Calculated properties

* Na2Li2ZrS2O2 (C2/m, #12): WC hole effective mass (harmonic mean over directions) 0.642 m0
* C6H4BCl3N2Te (C2/m), on the lattice of C6H4BCl3N2Se: rVV10 hole effective mass (harmonic mean over directions) 1.087 m0
* ScGeNO2 (Imma, #74): DFT-r2SCAN hole effective mass (harmonic mean over directions) 0.722 m0
* LiZnFeO3 (C2, #5): DFT-PBEsol (remark: doubtful: it relaxed to a cell whose proportions differ from the given one's by over 8%) hole effective mass (harmonic mean over directions) 1.282 m0, maximum local spin moment 3.813 μ_B